| compound | case | method | remark | result |
|---|---|---|---|---|
| hydroxylated α-cristobalite SiO2(101) with 4.9 single silanols per nm² | reaction O-TaCl4* + NH3 → O-TaCl3(NH2)* + HCl (co-reactant's ligand exchange; following O-H* + TaCl5 → O-TaCl4* + HCl; the grafted Ta is bonded to one O and one OH of the surface), 1.63 nm² simulation cell | transition-state theory on r2SCAN+rVV10 | this method missed its lab check on barriers; the products lie above the transition state | log k (base 10, s⁻¹) referenced to the adsorbed state, T = 100 °C -6.3; log k (base 10, s⁻¹) referenced to the adsorbed state, T = 200 °C -2.4; log k (base 10, s⁻¹) referenced to the adsorbed state, T = 300 °C 0.2; log k (base 10, s⁻¹) referenced to the adsorbed state, T = 400 °C 2.0 |
| otherwise H-terminated Si(001)-(2×1) | reaction SiH2Cl2(g) → SiHCl2* + H* (dissociative adsorption) at the two atoms of one dimer (bare Si and bare Si), 2.36 nm² simulation cell | transition-state theory on HSE06-D3(BJ)//r2SCAN+rVV10 with a ωB97M-V cluster correction | r2SCAN+rVV10 missed its lab check on barriers | log k (base 10, s⁻¹) referenced to the adsorbed state, T = 800 °C 11.3; log k (base 10, s⁻¹) referenced to the adsorbed state, T = 1000 °C 11.4 |